Calculated properties

Compound  System  Method  Remark  Quadrupole coupling C_Q of ⁷¹Ga [MHz]
amorphous Ga2O3  Ga atom (bonded to 4 O at 1.84 to 1.90 Å) (the higher in coupling of 2 such), defect-free, quenched sample 7  HSE06 on r2SCAN geometries  such values missed their lab check; a learned potential made the glass  13.9